Calculated properties

At the r²SCAN+rVV10 level, polar orthorhombic ZrO₂ (space group Pca2_1) with 3.12% of the cations replaced by Sc and 1.56% of the anions replaced by H (σ = 0, Zr₃₁ScO₆₃H SQS (one configuration), homogeneous P reversal through P4_2/nmc) (remark: this method missed its lab check; real films switch at far lower fields) shows an intrinsic coercive field for forward switching, from the steepest slope of the energy path of 10.7 MV/cm and an ideal coercive field from the steepest point of the switching energy profile, backward of 10.2 MV/cm.

According to DD-PBE0 on HSE06 geometries, the (Mg(C)–Be(C)) defect complex in carbon (space group Fd-3m, #227) (charge -1, spin 1/2, about Cs symmetry, nucleus: C with 3 C at 1.49 to 1.51 Å and 1 Mg at 1.94 Å, 2.83 Å from the atom with the most spin, mean of 2 alike) has an A_iso(¹³C) of 29.5 MHz, an anisotropic ¹³C HFC A_aniso (A∥ = A_iso + 2A_aniso) of 12.4 MHz and a spin density integrated over the atom's Voronoi cell of 0.104 electrons.

According to RPBE on rescaled rev-vdW-DF2 geometries, a single Zn-for-Ti substitution 5.1 Å under the mixed Si–Ti termination of Ti₅Si₃(0001) (remark: the same calculation in rev-vdW-DF2 missed its lab check on pure metals) has a Zn-for-Ti substitution energy vs. solid zinc and titanium of 1.72 eV.

At the DD-RSH-CAM level, vanadium (V, which isn't a vacancy) on Ti's site in rhombohedral BaTiO3 (space group R3m) (remark: less sure for a partly filled d or f shell; the carriers may be the host's own; a charge may not be stable; this method missed its lab check) shows an E(−/3−) - E_VBM of 3.75 eV and an E_CBM - E(−/3−) of 1.44 eV.

According to ωB97M-V/SMD//B3LYP-D4, the transition state for cleaving the Al-N bond of the AlF₂(H₂O)-NHAl(OH)₂(H₂O) cluster model of AlN with water in aqueous solution (3 further explicit waters, in pure water, hydrolysis; at this point: Al-N breaks) has a Wiberg bond index of the Al–N bond to the leaving group of 0.10, an IAO net charge q(Al) of the central atom of 1.58 e and a partial charge on the leaving nitrogen from intrinsic atomic orbital analysis of -1.07 e.

At the harmonic transition-state theory on RPBE//rev-vdW-DF2 level, the reaction HCOOH* → HCO* + OH* on Rh(211) precovered with 1.7 (MeCp) per nm² (1.78 nm² cell) (remark: the layer has a lower arrangement that the search missed; any barrier to entering the layer is left out) shows a common logarithm of the reaction probability per surface collision from the gas phase at 300 °C, layer blocking not included of -5.1.

According to PBEsol, the band of the scissor of NH2 bonded to Hf and Si (one mode per cell) at the reacting site before the step N-Hf(NH2)(NEtMe)2* + NH3 → N-Hf(NH2)2(NEtMe)* + HNEtMe (earlier: Hf(NEtMe)4 binds at N-H and loses NEtMe as HNEtMe, then NH3 replaces the grafted group's NEtMe with NH2, releasing HNEtMe) on NH₂/NH-terminated β-Si₃N₄(0001) (6.0 NH₂ nm⁻², 6.0 NH nm⁻²) (cell covering 1.5 square nanometres) (remark: not checked against measurements; rough, from few k-points) has an absolute IR intensity A per cell (E ∥ surface, both directions summed) of 71 km/mol.

According to PBEsol ΔSCF on r²SCAN+rVV10 geometries, an O atom (bonded to 3 Ta of the surface) of reacted OH (split into O (on Ta) and H (on Ta)) on clean (110) surface of tantalum (0.81 nm⁻² coverage) (remark: other products may be lower) has an O 1s core-level binding energy relative to EF (calibrated against one experimental peak) of 530.74 eV.

At the ωB97X-D3(BJ) level, the metathesis reaction SiF₄ + SiCl₄ → SiClF₃ + SiCl₃F in the gas phase shows a molar activation entropy from infinitely separated reactants along the singlet reaction path at 1 bar and 298 K of -154.6 J/(mol K) and a ΔZPVE from the separated reactants to the singlet TS of 1.3 kJ mol⁻¹.

According to HSE06 on r²SCAN+rVV10 geometries, 2H-WS₂ (P63/mmc) with a substitutional Os_W density of 7.7×10²⁰ cm⁻³ (4.17% of the W sublattice) (3D bulk layered phase, charge-neutral ordered dopants, undoped r2SCAN+rVV10 cell, mm2 dopant site, no spin-orbit) (remark: not checked against measurements) has a doping-induced shift of the fourth-lowest split conduction-band-edge level of 0.031 eV, a spectral-weight fraction of the fourth-lowest CBM-derived level of 17 %, a shift on doping of the fifth-lowest level into which the conduction band edge splits of 0.336 eV and a spectral weight of the fifth-lowest level into which the conduction band edge splits of 9 %.

According to r²SCAN+rVV10 on rev-vdW-DF2 geometries, an ordered monolayer of the carboxylic acid C12H22O2 (R-COOH → RCOO* + ½ H2, R = undec-10-enyl) on (111) face of bare gold (coverage 4.58 molecules nm⁻², 1 per surface cell) (remark: not checked against measurements; without the herringbone reconstruction) has a monolayer formation energy per molecule from the uncoated substrate and the vapor (negative values favorable) of -0.63 eV and a substrate workfunction (WF) before SAM deposition of 5.25 eV.

According to LDA, cation-codoped polar orthorhombic Hf₀.₅Zr₀.₅O₂ containing Y (3.12% of cation sites) and P (3.12% of cation sites) (σ = 0, Hf₁₅Zr₁₅YPO₆₄ SQS (one configuration), homogeneous P reversal through P4_2/nmc) (remark: not checked against measurements; probably an upper bound) has an energy barrier to polarisation reversal, ΔEb of 23.2 meV per formula unit.

According to HSE06 at r²SCAN's lattice, the (Si(In)–O(P)) defect complex in zinc-blende indium phosphide (space group F-43m, #216) (q = 0, point group Cs) has a bond length r(Si–O) at the defect centre (64-site cell, one-point Brillouin-zone sampling) of 1.611 angstrom.

At the r2SCAN level, interstitial Pt in V2N (space group P-31m) (remark: not checked against measurements) shows an E_sol(Pt) vs. bulk Pt of 4.63 eV.

At the transition-state theory on rev-vdW-DF2//r²SCAN+rVV10 level, the reaction SiH2* → SiH* + H* (decomposition of an adsorbed fragment; the group's H moves to a surface Ge atom that is bonded to its site) bridging neighbouring atoms of two dimers in one row (Ge and Ge) on otherwise clean Ge(001)-2x1 strained in plane by −3.0% (cell cross-section 2.41 nm² parallel to the surface) (remark: r2SCAN+rVV10 missed its lab check on barriers; a state with two lone dangling bonds may have a lower, spin-polarized form) shows a decadic logarithm of the kinetic constant for passing over the barrier, k in s⁻¹, at 300 °C of 3.9, a decadic logarithm of the kinetic constant for passing over the barrier, k in s⁻¹, at 400 °C of 5.3 and a decadic logarithm of the kinetic constant for passing over the barrier, k in s⁻¹, at 500 °C of 6.3.

At the r2SCAN level, cobalt diffusion by exchange with a vacancy in tantalum nitride (space group P-62m, #189) (Ta-site substitutional–vacancy pair, vacancy also on the Ta site) (remark: this method missed its lab check; may not be converged with the cell's size; a lower path may be missing) shows a Q at fixed vacancy concentration of 3.78 eV.

According to HSE06, the (Zr(Al)–Be(Al)) defect complex in wurtzite aluminum nitride (charge +1, spin 1/2, about C1 symmetry, nucleus: N with 3 Al at 1.88 to 1.89 Å, with the most spin) has an isotropic hyperfine parameter A_iso of ¹⁴N of 22.5 MHz, a ¹⁴N dipolar HFCC A_dip (A∥ = A_iso + 2A_dip) of 35.5 MHz, a ¹⁴N quadrupole coupling constant e²qQ/h of 5.70 MHz, an electric field gradient asymmetry parameter of 0.01, a spin density integrated over the atom's Voronoi cell of 0.771 electrons and a s-orbital spin population in the atom's PAW sphere of 0.018 electrons.

According to r2SCAN, the F-43m phase of ZnSe with P-for-Se substitution at 6.25% of the Se positions (doping level 1.4×10²¹ cm⁻³) (neutral dopants arranged periodically, fixed undoped r2SCAN cell, without spin-orbit interaction) (remark: not checked against measurements) has an Ev(doped) − Ev(undoped) for the lowest sublevel of the split edge of -0.558 eV, a spectral weight of the lowest sublevel of the split valence band edge of 9 %, a doping-induced shift of the second-lowest sublevel of the split valence band edge of 0.196 eV and a weight of the second-lowest split VBM level in the spectral function of 89 %.

According to r²SCAN on HSE06 geometries, the (Vac(O)–Si(Hf)) defect complex in hafnium oxide (space group Pca2₁, #29) (charge -1, spin 1/2, on the O site with 3 Hf at a mean 2.10 Å, about C1 symmetry, nucleus: O with 3 Hf at 2.05 to 2.11 Å, 3.01 Å from the atom with the most spin) (remark: the electron may be partly the host's own) has an electric quadrupole interaction constant eQV_zz/h of O-17 of 1.58 MHz and a spin density integrated over the atom's Voronoi cell of 0.022 electrons.

According to r²SCAN+rVV10, the (O_Se)_2 complex on adjacent sites across the thickness of a free-standing 2H-MoSe₂ single layer (remark: not checked against measurements) has a zero-charge defect formation energy, reservoirs O₂ gas and elemental solid Se of -3.30 eV.

According to HSE06 ΔSCF on r²SCAN geometries, an O atom (neighbours Ga at 1.84 Å (which has 4 O), Zn at 1.91 Å (4 O), Zn at 1.96 Å (4 O); 3.57 Å from the defect) at an O vacancy holding one H (charge -1; as H on metal; the missing O was bonded to 2 Ga and 1 Zn; nearest metals Ga at 1.7 Å, Zn at 1.9 Å, Ga at 2.5 Å, Zn at 3.2 Å and Ga at 3.3 Å) in amorphous oxide with a metal composition of In:Ga:Zn = 1:3:6 (remark: not checked against measurements; a learned potential made the glass; it may ionize in a larger cell; metals trap two of the electrons, and in HSE06 such forms are almost never as stable as charge +1; without the cell's charged background, about 0.2 eV higher per unit of positive charge) has an O 1s core-level shift (CLS) from the mean O binding energy in the pristine film of -0.73 eV.

At the r²SCAN+rVV10 level, a surface Zr atom (bonded to 6 O, and to Se of the adsorbate; 0.8 Å below the adsorbate-free surface's top heavy atom; one of 2 alike) beside reacted H2Se (split into HSe (on Zr) and H (on O)) on bare monoclinic-phase ZrO₂ (-111) substrate (0.75 nm⁻² coverage) (remark: other products may be lower) shows a smallest bonded Zr–O distance of 1.98 angstrom, a maximum Zr–O bond length of 2.30 angstrom and a r(Zr_surf–Se_ads) of 2.99 angstrom.

At the DD-PBE0 on HSE06 geometries level, the (Y(Hf)–P(Si)) defect complex in hafnium silicate (space group I4₁/amd, #141) (charge -1, spin 1/2, about C1 symmetry, nucleus: Si with 4 O at 1.62 to 1.63 Å, 5.47 Å from the atom with the most spin) (remark: this charge is never the stable one) shows a spin density integrated over the atom's Voronoi cell of 0.001 electrons.

According to r²SCAN+rVV10 with HSE06 band edges + a polaron self-interaction correction, Re(Cd) in zinc-blende cadmium telluride (space group F-43m, #216) has a zero-phonon line energy E_ZPL for capture of a hole by the defect with charge 0 of 1.25 eV, a lattice relaxation energy for hole capture by the 0 charge state of 0.23 eV, an average phonon energy for hole capture in charge state 0 of 13 meV, a HR factor S, lower limit (h⁺ capture, charge state 0) of 17.0, a classical hole capture barrier (q = 0) of 1.17 eV and a spectral width of the emission at T = 300 K (h⁺ capture, initial q = 0) of 0.26 eV.

At the HSE06-D3(BJ)//r²SCAN+rVV10 level, the reaction O-Mn(iPr-amd)* + H2S → O-Mn(SH)* + HiPr-amd (co-reactant's ligand exchange; following O-H* + Mn(iPr-amd)2 → O-Mn(iPr-amd)* + HiPr-amd; the grafted Mn is bonded to one O and one OH of the surface; iPr-amd = N,N'-diisopropylacetamidinato) on SiO₂(101) surface (α-cristobalite) bearing 4.9 OH/nm² as single silanols (cell cross-section 1.63 nm² parallel to the surface) (remark: not checked against measurements) shows an adsorption energy of the reactant before it reacts (negative values mean binding) of -0.47 eV, an energy change on going from the separated reactants to the separated products of 0.36 eV, an energy of reaction from isolated reactants to isolated products, at the best site identified of 0.15 eV, an energy of reaction from isolated reactants to adsorbed products, before any product desorbs of -1.55 eV and an energy required to desorb the gaseous product of 1.91 eV.

At the r²SCAN-D4/SMD//B3LYP-D4 level, Ga–N bond breaking in GaF₂(H₂O)-NHGa(OH)₂(H₂O) (GaN model cluster) by H₂O₂(aq) with its O–O bond retained (plus 3 explicit H2O, etchant conc. 1 M, route beginning with attachment of the incoming group to the metal) (remark: this method missed its lab check; includes the metal's uptake of water; the metal may hold too few waters; forms with a further bridge, which can be much lower, were left out) shows a reactant-complex free energy at 25 °C, referenced to the free reactants of -20.7 kJ mol⁻¹, a Gibbs energy of the first transition state relative to the separated reactants (2 Ga-O bonds form and H transfer, 25 °C) of 14.8 kJ/mol, a Gibbs energy with respect to the infinitely separated reactants of the intermediate with the bond intact and a new group other than water coordinated to the metal at 25 °C of -14.2 kJ mol⁻¹, a ΔG_TS2 relative to the free reactants (Ga-N breaking, T = 25 °C) of 54.0 kJ mol⁻¹ and a ΔGPC relative to isolated reactants (T = 25 °C) of -30.8 kJ mol⁻¹.

At the optB88-vdW on rev-vdW-DF2 geometries level, an ordered monolayer of the carboxylic acid C7H5F9O2 (R-COOH → RCOO* + H*, R = 1H,1H,2H,2H-perfluorohexyl, H* on a surface anion) on pristine (101) face of TiO₂ in the anatase structure (coverage 3.45 molecules nm⁻², 2 per surface cell) (remark: this kind of calculation missed its lab check; such changes were mostly too negative) shows a work function change upon coating (vacuum level shift, no band bending) of 0.62 eV.

At the LDA level, the tetragonal (P42/nmc) phase of Hf₀.₅Zr₀.₅O₂ with cation-site Ta on 12.5% of cation sites and anion-site N on 6.25% of anion sites (zero stress, one Hf₁₄Zr₁₄Ta₄O₆₀N₄ special quasirandom structure (SQS)) (remark: not checked against measurements; the tetragonal cell is distorted, and is tetragonal only on average) shows a mean high-frequency relative permittivity of 5.72.

According to HSE06, an oxygen vacancy close to the interface between amorphous SiO₂ and (-201) β-Ga₂O₃ (1.0 Å into the β-Ga2O3 from interface 1, at a site bonded to 3 Ga + 1 Si) (remark: one site in one model; a metastable level; this method missed its lab check; includes rebonding) has a vertical level above valence band of β-Ga2O3 (charge +1 to 0) of 4.64 eV, a relaxation energy after the vertical transition from charge +1 to 0 of 1.23 eV, a vertical level above valence band of β-Ga2O3 (charge 0 to +1) of 1.59 eV, a relaxation energy after the vertical transition from charge 0 to +1 of 1.82 eV and a mass-weighted displacement ΔQ between charge states +1 and 0 of 14.9 amu^½ Å.

At the RPBE level, a single Mn adatom on 1.5% biaxially tensile-strained Mo(110) (remark: the same calculation in r2SCAN+rVV10 missed its lab check on metal adatoms) shows a ΔE_ads from the free atom (negative = exothermic) of -2.843 eV.

According to r²SCAN on HSE06 geometries, W(Ga) in zinc-blende gallium arsenide (space group F-43m, #216) (charge +1, spin 1, about Td symmetry, nucleus: Ga with 4 As at 2.45 to 2.46 Å, 8.01 Å from the atom with the most spin, mean of 12 alike) has a spin density integrated over the atom's Voronoi cell of 0.002 electrons.

At the HISS level, near-interface H interstitial in nitrided SiO₂/4H-SiC on the polar faces (4.7 Å into the 4H-SiC from interface 2, the C face, (000-1), of 4H-SiC against nitrided SiO2, bonded to 1 C at charge +1, bonded to 4 Si at charge -1) (remark: one site in one model; a metastable level in HSE06; the same calculation in HSE06 missed its lab check) shows a Fermi level above the 4H-SiC VBM at which charge states +1 and 0 have equal formation energy of 2.73 eV.